Relaxed structures from a DFT study of these cases:
- a 2-atom Fe cluster on bare InP(110)
- a single Fe adatom on bare InP(110)
- a 3-atom Fe cluster on bare InP(110)

They can include metastable forms and reference structures, such as a clean host or a free molecule. Learned potentials proposed many of the starting structures, and made any amorphous part.

A slab (Fe3In30P30, net moment 4 μB), relaxed in r2SCAN+rVV10 with the first 24 atoms held:
63
Lattice="12.4857 0 0 0 11.7716 0 0 0 27.3" pbc="T T F"
P 2.081 1.657 2.001
P 6.243 1.657 2.001
P 10.405 1.657 2.001
P 2.081 7.543 2.001
P 6.243 7.543 2.001
P 10.405 7.543 2.001
In 0 0.414 2.651
In 4.162 0.414 2.651
In 8.324 0.414 2.651
In 0 6.3 2.651
In 4.162 6.3 2.651
In 8.324 6.3 2.651
In 2.081 2.927 4.232
In 6.243 2.927 4.232
In 10.405 2.927 4.232
In 2.081 8.813 4.232
In 6.243 8.813 4.232
In 10.405 8.813 4.232
P 0 4.406 4.312
P 4.162 4.406 4.312
P 8.324 4.406 4.312
P 0 10.292 4.312
P 4.162 10.292 4.312
P 8.324 10.292 4.312
P 10.423 1.457 6.336
In 4.199 0.035 6.392
In 8.265 0.065 6.354
P 2.076 1.483 6.373
P 6.232 1.598 6.446
In 0.005 5.917 6.396
In 4.059 5.877 6.407
In 8.396 5.904 6.39
P 2.062 7.436 6.424
P 6.222 7.362 6.389
P 10.422 7.424 6.388
In 0.02 11.716 6.433
Fe 6.233 3.035 8.327
Fe 6.273 5.651 8.278
In 10.441 2.986 8.364
P 8.333 10.353 8.441
In 2.083 2.982 8.457
P 4.312 4.307 8.47
P 8.178 4.271 8.484
P 0.017 4.472 8.469
In 6.235 8.929 8.473
P 12.479 10.238 8.548
P 4.104 10.31 8.501
In 10.35 8.77 8.591
In 2.084 8.69 8.693
In 4.098 0.535 10.046
In 8.3 0.559 9.98
In 0.033 0.466 10.083
Fe 8.327 5.943 10.053
P 6.341 7.045 10.161
P 6.212 1.83 10.394
In 12.428 6.115 10.47
P 10.4 1.741 10.642
P 10.13 7.237 10.588
P 2.057 1.785 10.748
In 4.051 5.788 10.711
P 2.067 7.405 10.894
In 6.516 4.31 11.532
In 10.135 4.497 11.712

A slab (Fe3In30P30, net moment 4 μB), relaxed in PBEsol with the first 24 atoms held:
63
Lattice="12.4857 0 0 0 11.7716 0 0 0 27.3" pbc="T T F"
P 2.081 1.657 2.001
P 6.243 1.657 2.001
P 10.405 1.657 2.001
P 2.081 7.543 2.001
P 6.243 7.543 2.001
P 10.405 7.543 2.001
In 0 0.414 2.651
In 4.162 0.414 2.651
In 8.324 0.414 2.651
In 0 6.3 2.651
In 4.162 6.3 2.651
In 8.324 6.3 2.651
In 2.081 2.927 4.232
In 6.243 2.927 4.232
In 10.405 2.927 4.232
In 2.081 8.813 4.232
In 6.243 8.813 4.232
In 10.405 8.813 4.232
P 0 4.406 4.312
P 4.162 4.406 4.312
P 8.324 4.406 4.312
P 0 10.292 4.312
P 4.162 10.292 4.312
P 8.324 10.292 4.312
In 8.252 0.085 6.332
P 10.419 1.459 6.327
In 4.212 0.048 6.38
P 2.087 1.492 6.371
In 0.011 5.925 6.385
In 4.077 5.867 6.414
In 8.364 5.911 6.392
P 2.072 7.428 6.417
P 6.212 7.361 6.383
P 10.414 7.409 6.362
In 0.025 11.734 6.423
P 6.234 1.638 6.479
Fe 6.301 5.636 8.227
Fe 6.248 2.974 8.348
In 10.415 3.042 8.309
In 2.107 3.028 8.429
P 4.434 4.248 8.439
In 6.23 8.928 8.431
P 8.317 10.368 8.417
P 8.066 4.237 8.512
P 0.018 4.491 8.456
In 10.338 8.805 8.513
P 4.089 10.295 8.476
P 12.472 10.253 8.538
In 2.058 8.684 8.672
In 8.303 0.605 9.914
In 0.026 0.52 10.028
In 4.062 0.54 9.984
Fe 8.27 5.875 9.955
P 6.382 6.975 10.064
P 6.186 1.84 10.321
P 10.03 7.097 10.356
In 12.413 6.066 10.517
P 10.39 1.789 10.599
In 4.045 5.792 10.63
P 2.056 1.821 10.714
P 2.055 7.398 10.864
In 6.548 4.304 11.37
In 10.065 4.499 11.516

A slab (Fe3In30P30, net moment 4 μB), relaxed in rev-vdW-DF2 with the first 24 atoms held:
63
Lattice="12.4857 0 0 0 11.7716 0 0 0 27.3" pbc="T T F"
P 2.081 1.657 2.001
P 6.243 1.657 2.001
P 10.405 1.657 2.001
P 2.081 7.543 2.001
P 6.243 7.543 2.001
P 10.405 7.543 2.001
In 0 0.414 2.651
In 4.162 0.414 2.651
In 8.324 0.414 2.651
In 0 6.3 2.651
In 4.162 6.3 2.651
In 8.324 6.3 2.651
In 2.081 2.927 4.232
In 6.243 2.927 4.232
In 10.405 2.927 4.232
In 2.081 8.813 4.232
In 6.243 8.813 4.232
In 10.405 8.813 4.232
P 0 4.406 4.312
P 4.162 4.406 4.312
P 8.324 4.406 4.312
P 0 10.292 4.312
P 4.162 10.292 4.312
P 8.324 10.292 4.312
In 4.216 0.053 6.413
In 8.262 0.077 6.378
P 2.078 1.498 6.405
P 10.421 1.484 6.375
In 0.002 5.904 6.424
In 8.366 5.89 6.422
P 2.066 7.43 6.444
P 6.208 7.359 6.418
P 10.41 7.414 6.409
P 6.242 1.654 6.512
In 4.064 5.846 6.453
In 0.013 11.721 6.463
Fe 6.285 5.656 8.331
Fe 6.251 3.008 8.409
In 10.434 3.006 8.441
In 2.099 2.985 8.52
P 4.389 4.274 8.534
P 0.027 4.498 8.544
In 6.234 8.918 8.502
P 4.099 10.311 8.529
P 8.343 10.344 8.473
P 8.114 4.268 8.591
In 10.349 8.733 8.641
P 12.472 10.233 8.588
In 2.081 8.683 8.721
In 4.087 0.512 10.133
In 8.316 0.531 10.069
Fe 8.306 5.916 10.079
In 0.038 0.448 10.178
P 6.376 6.998 10.199
P 6.212 1.852 10.412
In 12.425 6.172 10.547
P 10.407 1.755 10.744
P 10.048 7.198 10.667
In 4.024 5.767 10.804
P 2.059 1.809 10.852
P 2.072 7.478 10.98
In 6.568 4.309 11.631
In 10.108 4.515 11.864
